Computed values

[r²SCAN] Al2La8Mg in Immm: states at the Fermi level = 1.27 per eV per atom